Simulation summary

We ran vdW-DF-cx on monoclinic ordered CsYHgSe₁.₅S₁.₅ (Cm, no. 8) and found that its theoretical band gap is 1.7 eV. We ran PBEsol on a (100)-oriented surface of tetragonal ordered SrHf₀.₅Ti₀.₅O₃ (I4/m, no. 87) (d_slab = 8.4 Å) and found that its ionization energy is 6.2 eV. We ran LDA on a 2D sheet of rhombohedral titanium tin selenide TiSn₂Se₆ (R-3, no. 148) (thickness 1 layer) and found that its density of states within about 0.2 eV of the Fermi level is 0.392 states/eV per atom. When CdMgSe2 (Pmc21) is calculated with PBEsol, the volume is 27 Å³ per atom. When a (100)-oriented surface of tetragonal Ga₂AlP₂As (I-4m2, no. 119) (d_slab = 7.8 Å) is calculated with CHGNet 0.3.0 (machine-learned potential), the surface energy is 0.4 J/m². When the (0001) surface of α-quartz SiO2 (P3221) (10.9 Å film) is calculated with r²SCAN, the surface energy is 2.6 J/m². In the lab, SiO2 (quartz, P3121) shows a mean surface energy of 0.78 J/m² (powder). When a (11-20)-oriented surface of rhombohedral NaSbTe₂ (R-3m, no. 166) (d_slab = 10.9 Å) is calculated with PBE0@PBE, the electron affinity is 3.5 eV. When a neutral N vacancy (site 8 of 8) in GeSi5N8 (Pm) (28-atom cell, from the pure elements) is calculated with MACE-MPA-0+D3(BJ) (machine-learned potential), the formation energy is 4.0 eV. When monoclinic nickel tin antimonide Ni₃Sn₂Sb₂ (C2/m, no. 12) is calculated with PBEsol, the volume is 18 Å³ per atom. We ran PBEsol on the (10-10) surface of NiAs-type IrSn (P63/mmc) (3.5 Å film) and found that its surface energy is 1.5 J/m². We ran PBEsol on the (11-20) surface of Ga2NAs (P3m1) (5.4 Å film) and found that its electron affinity is 4.5 eV. When Bi substituting for Sn in CdSnF6 (R-3) (under +3% of biaxial strain in the (0001) plane, 1 in 4) is calculated with r²SCAN, the theoretical widest gap near the Fermi level is 2.811 eV and the theoretical gap between filled and empty levels is 0.540 eV.